Calculated properties

Crystal & Case & Method & Remark & log10(ν / s⁻¹) of the reaction out of the adsorbed state at 250 °C & log10 of the first-order rate constant for reaction of the adsorbed species, in s⁻¹, at 250 °C \\
\hline
a-SiO2 (4.1 OH nm⁻²) with adsorbed Mo(CO)5 formed from Mo(CO)6 by release of CO & reaction Mo(CO)5* + H2 → Mo(CO)4(H2)* + CO, 1.45 nm² supercell, gas pressure 10 Pa & transition-state theory on r2SCAN+rVV10 & not checked against measurements; a higher saddle may lie on the way; an unconfirmed saddle; from a constrained structure, not a true saddle; one patch of a glass that a learned potential made; the slab has a lower form & 10.1 & -1.1 \\
clean ruthenium (0001) surface & reaction [C4H4S]* + Ru(tmm)(CO)3 → [C4H4S]Ru(tmm)(CO)2* + CO (Ru(tmm)(CO)3 = tricarbonyl(trimethylenemethane)ruthenium) at a full inhibitor layer of thiophene (bound by thiophene → C4H4S*; 2.5 per nm²), less one molecule per cell,, 1.57 nm² supercell, gas pressure 10 Pa & transition-state theory on r2SCAN+rVV10 & not checked against measurements; from a constrained structure, not a true saddle; the top may be a constrained point on the way into the layer; with estimated vibrations & 12.1 & 8.5 \\